- monoclinic NaCoRuCl₆ in C2: r²SCAN+U electrons per atom (filled shells, Co 3d) 7.2, band centre from the valence band top (filled shells, Co 3d) -4.07 eV, electrons per atom (filled shells, Ru 4d) 6.6, band centre from the valence band top (filled shells, Ru 4d) -2.27 eV, electrons per atom (filled shells, Cl 3p) 5.5, band centre from the valence band top (filled shells, Cl 3p) -3.41 eV
- orthorhombic PdSbO₄ in Cmmm: DFT-r2SCAN electrons per atom (filled shells, O 2p) 5.0, band centre from the Fermi level (filled shells, O 2p) -4.68 eV
- tetragonal Hf₃CoRu₂ in P4/mmm: DFT-r2SCAN electrons per atom (filled shells, Hf 5d) 3.0, band centre from the Fermi level (filled shells, Hf 5d) -2.82 eV, electrons per atom (filled shells, Co 3d) 7.7, band centre from the Fermi level (filled shells, Co 3d) -2.42 eV, electrons per atom (filled shells, Ru 4d) 7.4, band centre from the Fermi level (filled shells, Ru 4d) -2.80 eV
- orthorhombic Y₃Pd₃InAl₂ in Amm2: DFT-r2SCAN electrons per atom (filled shells, In 5p) 2.3, band centre from the Fermi level (filled shells, In 5p) -2.47 eV, electrons per atom (filled shells, Al 3p) 2.3, band centre from the Fermi level (filled shells, Al 3p) -2.53 eV
- monoclinic Cs₃NpCl₈ in Cc: r²SCAN+U electrons per atom (filled shells, Cs 5p) 6.0, band centre from the valence band top (filled shells, Cs 5p) -6.24 eV, electrons per atom (filled shells, Np 6d) 2.4, electrons per atom (filled shells, Np 5f) 3.7, band centre from the valence band top (filled shells, Np 5f) -1.71 eV, electrons per atom (filled shells, Cl 3p) 5.4
- Ti2Fe2Rh2InGa in P-4m2: DFT-r2SCAN electrons per atom (filled shells, Ga 4p) 2.6, band centre from the Fermi level (filled shells, Ga 4p) -3.42 eV
- CoRhPt6 in P4/mmm: DFT-r2SCAN electrons per atom (filled shells, Co 3d) 7.5, band centre from the Fermi level (filled shells, Co 3d) -2.86 eV, electrons per atom (filled shells, Rh 4d) 8.2, band centre from the Fermi level (filled shells, Rh 4d) -2.62 eV, electrons per atom (filled shells, Pt 5d) 8.9, band centre from the Fermi level (filled shells, Pt 5d) -3.65 eV
- Ca8As3PI4 in R-3m: r²SCAN+rVV10 electrons per atom (filled shells, I 5p) 5.7, band centre from the valence band top (filled shells, I 5p) -3.72 eV
- orthorhombic FeAl₅ in Pmma: DFT-r2SCAN electrons per atom (filled shells, Fe 3d) 7.2, band centre from the Fermi level (filled shells, Fe 3d) -1.79 eV, electrons per atom (filled shells, Al 3p) 2.1, band centre from the Fermi level (filled shells, Al 3p) -4.16 eV
- rhombohedral Mg₃VCl₈ in R-3m: r²SCAN+U+rVV10 electrons per atom (filled shells, V 3d) 3.6, band centre from the valence band top (filled shells, V 3d) -0.83 eV, electrons per atom (filled shells, Cl 3p) 5.7, band centre from the valence band top (filled shells, Cl 3p) -3.70 eV
- Y3InAl in Cmcm: DFT-r2SCAN electrons per atom (filled shells, Al 3p) 2.2, band centre from the Fermi level (filled shells, Al 3p) -1.96 eV
- orthorhombic BaMgAuAl₂ in Imm2: DFT-r2SCAN electrons per atom (filled shells, Ba 5p) 6.0, band centre from the Fermi level (filled shells, Ba 5p) -13.46 eV, electrons per atom (filled shells, Au 5d) 9.7, band centre from the Fermi level (filled shells, Au 5d) -4.96 eV, electrons per atom (filled shells, Al 3p) 2.8, band centre from the Fermi level (filled shells, Al 3p) -2.23 eV